First-principles data

Br-covered Cu(110) at a coverage of 16.7 Br atoms/nm², starting from the clean surface, removal of one surface atom as Cu(g), 0.72 nm² cell
functional: rev-vdW-DF2//r²SCAN+rVV10
remark: not checked against measurements; a rebuilt layer, which a real surface needn't reach; an upper bound
removal energy of the most easily removed site found, with surface species providing any ligands: 4.40 eV